Task: estimate the r2SCAN result for trigonal BiAlTeO₆ in P3̄1c, No. 163.
Answer: mean Bader charge (Bi) 2.13 e, mean Bader charge (Al) 2.59 e, mean Bader charge (Te) 3.44 e and mean Bader charge (O) -1.36 e

Q: What does r2SCAN give for orthorhombic ordered Ta₁.₅Nb₁.₅Sn in Pmm2, No. 25?
A: The states at Fermi level with spin-orbit coupling is 1.09 per eV per atom.

Q: What does r2SCAN give for trigonal SrCaAl₂Si₂ in P3̄m1, No. 164?
A: The field gradient Vzz (Si) is 0.84 ×10²¹ V/m² and the field gradient's asymmetry (Si) is 0.00.

Task: estimate the r2SCAN+rVV10 result for monoclinic RbKFe₂S₄ in C2, No. 5.
Answer: effective density of valence states at 300 K 6e+19 per cm³, distance to the next valence band of its spin 0.19 eV and distance to the valence top of the other spin 0.02 eV

Q: What does r2SCAN+U+rVV10 shifted to the HSE06 gap give for monoclinic HgFe₂Br₈ in C2/m, No. 12?
A: The theoretical onset above band gap is 0.20 eV, the onset of direct absorption at 10 per μm is 2.82 eV, the direct absorption at 589 nm is 0.00 per μm and the efficiency of an ideal solar cell 0.5 μm thick by direct absorption is 10.3 %.

Task: estimate the HSE06 result for monoclinic Ba₂AuP₃ in P2₁/c, No. 14.
Answer: theoretical least direct gap 0.97 eV, theoretical band gap with spin-orbit coupling 0.88 eV and theoretical least direct gap with spin-orbit coupling 0.96 eV

Task: estimate the r2SCAN result for orthorhombic Ag₃P₂O₇ in Imma, No. 74.
Answer: nearest neighbours (P–O) 1.50 Å and nearest neighbours (Ag–O) 2.15 Å

Task: estimate the r2SCAN result for orthorhombic CaLaPdAu in Amm2, No. 38.
Answer: interband ε2 (3 eV) 8.8 and interband ε2 (5 eV) 6.4

Q: What does r2SCAN+U+rVV10 give for C18H30Ni2O24Zn in C2?
A: The site moments (Ni) is 1.73 μB.

Task: estimate the r2SCAN result for orthorhombic La₃Mg₄Ir₄ in Immm, No. 71.
Answer: absorption of a small sphere in water (400 to 700 nm) 14 μm²/μm³ and absorption of a small sphere in water (700 to 1350 nm) 4.3 μm²/μm³

Q: What does r2SCAN give for Hf2CuGe4 in Cmcm?
A: The formation energy is -0.45 eV/atom.

Task: estimate the r2SCAN result for tetragonal Nb₄Ru₄Ir in I4/mmm, No. 139.
Answer: states at the Fermi level per eV per atom of its element (Nb 4d) 0.38, states at the Fermi level per eV per atom of its element (Ru 4d) 0.66 and states at the Fermi level per eV per atom of its element (Ir 5d) 0.54

Task: estimate the r2SCAN result for Cu3Au-type MnZn₃.
Answer: bulk modulus 96 GPa

Q: What does r2SCAN give for Sc4BiP3 in P63/mmc?
A: The volume is 20.6 Å³/atom.

Task: estimate the r2SCAN result for CaFe5P3 in Cmcm.
Answer: magnetic moment 0.00 μB/atom

Q: What does r2SCAN+rVV10 give for orthorhombic BaYAgSeS₂ in Cmcm, No. 63?
A: The electron mass (along a) is 0.44 m_e, the electron mass (along c) is 1.2 m_e and the electron mass (along b) is 1.4 m_e.

Q: What does r2SCAN give for monoclinic NaCaB₅O₉ in P2₁/c, No. 14?
A: The gap slope with pressure is 92.2 meV/GPa, the theoretical gap slope with log volume is -5.08 eV, the theoretical least direct gap slope with log volume is -5.08 eV and the hydrostatic bulk modulus is 55.1 GPa.

Q: What does r2SCAN+rVV10 give for trigonal Fr₃H₂Cl in P3̄m1, No. 164?
A: The electron effective mass is 0.45 m_e.

Q: What does r2SCAN give for tetragonal Sc₃Co₂Ag in P4/mmm, No. 123?
A: The plasma frequency is 3.68 eV, the rms Fermi velocity is 4.68 ×10⁵ m/s, the resistivity times mean free path is 18.4 ×10⁻¹⁶ Ω m², the lowest plasma frequency is 1.17 eV, the highest plasma frequency is 4.43 eV and the resistivity times mean free path along best axis is 13.1 ×10⁻¹⁶ Ω m².

Q: What does r2SCAN give for Mg3(AsO4)2 in P21/c?
A: The field gradient Vzz (As) is -3.45 ×10²¹ V/m², the field gradient's asymmetry (As) is 0.76, the quadrupole coupling size (As) is 25.9 MHz and the highest NQR line (As) is 14.2 MHz.

Q: What does r2SCAN give for hexagonal Mn₂Cu₃Ge in P6₃/mmc, No. 194?
A: The electrons per atom (filled shells, Mn 3d) is 5.5, the band centre from the Fermi level (filled shells, Mn 3d) is -3.47 eV, the electrons per atom (filled shells, Cu 3d) is 9.7, the band centre from the Fermi level (filled shells, Cu 3d) is -3.54 eV, the electrons per atom (filled shells, Ge 4s) is 1.6 and the band centre from the Fermi level (filled shells, Ge 4s) is -9.50 eV.

Q: What does r2SCAN+rVV10 give for monoclinic La₆Ge₂TeSe₃ in C2/m, No. 12?
A: The absorption of a small sphere in water (400 to 700 nm) is 15 μm²/μm³ and the absorption of a small sphere in water (700 to 1350 nm) is 9.3 μm²/μm³.

Q: What does r2SCAN give for orthorhombic FeRh₆Pt₅ in Immm, No. 71?
A: The mean Bader basin volume (Fe) is 9.6 Å³, the mean Bader basin volume (Rh) is 13.8 Å³ and the mean Bader basin volume (Pt) is 15.8 Å³.

Q: What does r2SCAN give for Ru2AlSn in Fm-3m?
A: The interband ε2 (3 eV) is 11 and the interband ε2 (5 eV) is 4.9.

Task: estimate the r2SCAN result for BaSrCuGeSi2 in Fmmm.
Answer: mean Bader basin volume (Ba) 26.6 Å³, mean Bader basin volume (Sr) 20.6 Å³, mean Bader basin volume (Cu) 20.6 Å³, mean Bader basin volume (Ge) 28.4 Å³ and mean Bader basin volume (Si) 25.3 Å³

Q: What does r2SCAN+rVV10 shifted to the HSE06 gap give for orthorhombic CdTe in Pbca, No. 61?
A: The refractive index at 589 nm (along a) is 2.96, the refractive index at 589 nm (along b) is 3.08 and the refractive index at 589 nm (along c) is 3.09.
Measurements on CdTe (F-43m) find a refractive index of 2.7 (mid-IR optics). Measurements on CdTe (zincblende, F-43m) find a refractive index of 2.7 (298 K).

Q: What does r2SCAN+U+rVV10 give for monoclinic FeH₂Br₅ in P2₁/m, No. 11?
A: The magnetic moment is 0.00 μB/atom.

Q: What does r2SCAN shifted to the HSE06 gap + spin-orbit coupling give for tetragonal KMg₄Bi₃ in P4/mmm, No. 123?
A: The refractive index at 589 nm (across c) is 3.93 and the refractive index at 589 nm (along c) is 4.02.

Task: estimate the r2SCAN result for MnNi9Cu2 in P4/mmm.
Answer: field gradient Vzz (Mn) -0.33 ×10²¹ V/m², field gradient's asymmetry (Mn) 0.00, quadrupole coupling size (Mn) 2.66 MHz, highest NQR line (Mn) 0.798 MHz and field gradient Vzz (Cu) 0.04 ×10²¹ V/m²

Q: What does r2SCAN give for orthorhombic TiRhIrPt in Pmmm, No. 47?
A: The resistivity times mean free path along worst axis is 11.9 ×10⁻¹⁶ Ω m².

Task: estimate the r2SCAN+rVV10 result for tetragonal ScAgBi₂ in P4/nmm, No. 129.
Answer: field gradient Vzz (Sc) -0.04 ×10²¹ V/m², field gradient's asymmetry (Sc) 0.00, quadrupole coupling size (Sc) 0.226 MHz, highest NQR line (Sc) 0.048 MHz, field gradient Vzz (Ag) 0.48 ×10²¹ V/m² and field gradient's asymmetry (Ag) 0.00

Task: estimate the r2SCAN+rVV10 result for Ba7InBi2O2 in I4/mmm.
Answer: volume 35.3 Å³/atom